Computed values

When cubic HfFeF6 is calculated with r2SCAN, the DOS within ~0.4 eV of EF is 0.514 states/eV per atom, the DOS spin polarization near EF is -100 % and the highest spin moment of any atom is 3.753 μB.
We ran mBEEF on Ga5Co (I4/mcm, no. 140) and found that its DOS within ~0.4 eV of EF is 0.336 states/eV per atom.
We ran r2SCAN on Cs2Ru4As3P (Amm2) and found that its DOS within ~0.4 eV of EF is 0.562 states/eV per atom and its enthalpy of mixing ΔH_mix from the I4/mmm end members CsRu2As2 and CsRu2P2 is -3.793 meV/atom.
We ran PBEsol on a Sn-for-Ti substitution (14-fold site) in In2Ti6N (P4/mmm, no. 123) (8.33% Sn) and found that its DOS within ~0.4 eV of EF is 1.159 states/eV per atom.
When Zr5Hf2C7 (R-3m, no. 166) is calculated with LDA, the DOS within ~0.4 eV of EF is 0.161 states/eV per atom.
We ran WC on Ga3Al3AuLa (P4mm, no. 99) and found that its DOS within ~0.4 eV of EF is 0.264 states/eV per atom.
We ran r2SCAN+D3(BJ) on an As-for-O substitution (site 2 of 6) in ZrSc3O6 (P2_1/m, no. 11) (1 in 24) and found that its DOS within ~0.4 eV of EF is 0.090 states/eV per atom.
When neutral antisite S on the Se sublattice (site 3 of 3) in VW3S5Se3 (P3m1, no. 156) (36-atom cell) is calculated with r2SCAN+D3(BJ), the DOS within ~0.4 eV of EF is 0.101 states/eV per atom, the DOS spin polarization near EF is -41.19 %, the M_tot per cell is 2.905 μB and the highest spin moment of any atom is 0.971 μB.
When a Ga-for-Fe substitution (site 3 of 5) in Pt8Co3Fe5 (Pm, no. 6) (1 in 10) is calculated with r2SCAN+rVV10, the DOS within ~0.4 eV of EF is 0.504 states/eV per atom, the DOS spin polarization near EF is -46.19 %, the M_tot per cell is 47.23 μB and the highest spin moment of any atom is 3.391 μB.
When a Ga-for-Sn substitution (next to 2 Au, 3 Cu and 6 U) in Sn2AuCuU2 (P-6m2, no. 187) (25% Ga) is calculated with r2SCAN, the DOS within ~0.4 eV of EF is 0.872 states/eV per atom, the DOS spin polarization near EF is 47.29 %, the M_tot per cell is 12.34 μB and the highest spin moment of any atom is 2.475 μB.
When a neutral N vacancy (site 2 of 4) in Nb2TaN3 (Imm2, no. 44) (24-atom cell) is calculated with HISS, the DOS within ~0.4 eV of EF is 0.198 states/eV per atom.
When PdPtFe2 (P2/m, no. 10) is calculated with MVS, the DOS within ~0.4 eV of EF is 0.622 states/eV per atom, the DOS spin polarization near EF is -60.93 % and the highest spin moment of any atom is 3.208 μB.